DFT results

Task: estimate the PBEsol + Landauer transport result for Mg at the (11-21)[1-100] symmetric tilt grain boundary in hcp Ru (substituting for Ru, 2.39 solute atoms per nm²) (remark: the same calculation in r2SCAN missed its lab check on pure metals' clean boundaries; may not be converged).
Answer: change in specific resistance relative to the clean grain boundary 0.185 fΩ m², area-specific resistance 0.583 fΩ m², average electron reflection coefficient 47.6 % and G/A (Landauer) 0.8171 ×10¹⁵ S/m²